Simulation summary

1. an isolated pair of neutral As and W atoms, lowest electronic state found, relative to the separate atoms: scalar-relativistic PBE0 (remark: not checked against measurements) interaction energy at a separation of 0.35 Å 8402.1 eV, interaction energy at a separation of 0.4 Å 5707.3 eV, interaction energy at a separation of 0.45 Å 4013.8 eV, interaction energy at a separation of 0.5 Å 2886.2 eV, interaction energy at a separation of 0.6 Å 1515.9 eV, interaction energy at a separation of 0.7 Å 833.3 eV
2. pair of neutral H and Se atoms in vacuum, pair energy minus the sum of the isolated-atom energies, lowest state found: scalar-relativistic MP2 (remark: not checked against measurements) interaction energy at a separation of 0.05 Å 6614.8 eV, interaction energy at a separation of 0.07 Å 4147.7 eV, interaction energy at a separation of 0.1 Å 2435.8 eV, interaction energy at a separation of 0.125 Å 1702.0 eV, interaction energy at a separation of 0.15 Å 1241.5 eV, interaction energy at a separation of 0.2 Å 712.2 eV
3. pair of neutral Ru and Pd atoms in vacuum, pair energy minus the sum of the isolated-atom energies, lowest state found: scalar-relativistic MP2 (remark: not checked against measurements) interaction energy at a separation of 0.4 Å 5561.8 eV, interaction energy at a separation of 0.45 Å 3952.2 eV, interaction energy at a separation of 0.5 Å 2906.3 eV, interaction energy at a separation of 0.6 Å 1659.6 eV, interaction energy at a separation of 0.7 Å 964.9 eV, interaction energy at a separation of 0.8 Å 554.8 eV
4. pair of neutral He and Mo atoms in vacuum, pair energy minus the sum of the isolated-atom energies, lowest state found: scalar-relativistic LDA (remark: not checked against measurements) interaction energy at a separation of 0.07 Å 9954.7 eV, interaction energy at a separation of 0.1 Å 5810.9 eV, interaction energy at a separation of 0.125 Å 4021.6 eV, interaction energy at a separation of 0.15 Å 2913.6 eV, interaction energy at a separation of 0.2 Å 1697.5 eV, interaction energy at a separation of 0.25 Å 1099.9 eV
5. an isolated pair of neutral Zn and W atoms, lowest electronic state found, relative to the separate atoms: scalar-relativistic LDA (remark: not checked against measurements; lacks spin-orbit coupling, which matters here) interaction energy at a separation of 1 Å 158.3 eV, interaction energy at a separation of 1.1 Å 98.72 eV, interaction energy at a separation of 1.2 Å 62.19 eV, interaction energy at a separation of 1.3 Å 39.69 eV, interaction energy at a separation of 1.4 Å 25.67 eV, interaction energy at a separation of 1.5 Å 16.57 eV
6. pair of neutral F and V atoms in vacuum, pair energy minus the sum of the isolated-atom energies, lowest state found: scalar-relativistic PBE0 (remark: not checked against measurements) interaction energy at a separation of 0.9 Å 45.98 eV, interaction energy at a separation of 1 Å 26.70 eV, interaction energy at a separation of 1.1 Å 14.19 eV, interaction energy at a separation of 1.2 Å 6.093 eV, interaction energy at a separation of 1.3 Å 1.067 eV, interaction energy at a separation of 1.4 Å -2.154 eV
7. pair of neutral As and Xe atoms in vacuum, pair energy minus the sum of the isolated-atom energies, lowest state found: scalar-relativistic MP2 (remark: not checked against measurements) interaction energy at a separation of 0.8 Å 534.3 eV, interaction energy at a separation of 0.9 Å 332.0 eV, interaction energy at a separation of 1 Å 214.4 eV, interaction energy at a separation of 1.1 Å 143.5 eV, interaction energy at a separation of 1.2 Å 98.29 eV, interaction energy at a separation of 1.3 Å 68.09 eV
8. pair of neutral Cr and Pt atoms in vacuum, pair energy minus the sum of the isolated-atom energies, lowest state found: scalar-relativistic r2SCAN (remark: not checked against measurements; lacks spin-orbit coupling, which matters here) interaction energy at a separation of 1.6 Å 4.820 eV, interaction energy at a separation of 1.8 Å -0.489 eV, interaction energy at a separation of 2 Å -2.329 eV